| Formula | Symmetry | Case | Theory | Remark | ²⁷Al isotropic hyperfine coupling constant [MHz] | ²⁷Al anisotropic hyperfine constant b (A∥ = a + 2b) [MHz] |
|---|---|---|---|---|---|---|
| wurtzite aluminum nitride | - | Zr atom occupying an Al lattice site neighboring a vacancy on the Al sublattice, charge +1, spin 3/2, about Cs symmetry, nucleus: Al with 4 N at 1.87 to 1.88 Å, 1.88 Å from the atom with the most spin, mean of 2 alike | r2SCAN on HSE06 geometries | the ground state is unsure; the isotropic part lacks core polarization | -9.98 | 0.28 |
| α-Al2O3 | R-3c | C on O's site next to Zn on Al's site, charge +2, spin 1/2, about C1 symmetry, nucleus: Al with 5 O at 1.84 to 1.99 Å and 1 C at 2.18 Å, 2.18 Å from the atom with the most spin | DD-PBE0 on HSE06 geometries | the isotropic part lacks core polarization | 16.8 | 5.91 |